Computed values

At the r²SCAN level, Co$_{2}$Cu$_{2}$Al [#139] (remark: doubtful: it relaxed to a cell whose proportions differ from the given one's by over 8%) shows a volume of 12 Å³ per atom.

At the r²SCAN level, CuSn$_{4}$ [#68] shows a volume of 24 Å³ per atom.

According to r²SCAN, La$_{3}$YSb$_{3}$Bi [#71] has a mean distance from Y to its 6 nearest neighbours of 3.228 Å.

According to HISS, a Ti$_{2}$RuCoSi$_{2}$(0 1 0) slab [#31] (12.2 Å thick) has a density of states within about 0.2 eV of the Fermi level of 0.400 states/eV per atom.

At the r²SCAN level, ordered Ag$_{2}$FeSnSe$_{3.5}$S$_{0.5}$ [#6] (remark: not the ground state) shows a net magnetic moment of 0.5 μB per atom.

According to r²SCAN, C$_{16}$N$_{8}$H$_{48}$BrCl$_{3}$ [#1] has a mean electron effective mass of 1.17 electron masses.

According to HSE12+SOC, a BaAuSn$_{3}$(1 0 0) slab [#107] (5.0 Å thick) has a calculated band gap of 0.0 eV.

At the r²SCAN level, neutral lanthanum on the gallium site (LaGa) (4-fold site) in La$_{2}$Au$_{4}$Ga$_{3}$Si [#115] (30-atom host supercell) shows a density of states within about 0.4 eV of the Fermi level of 0.448 states/eV per atom.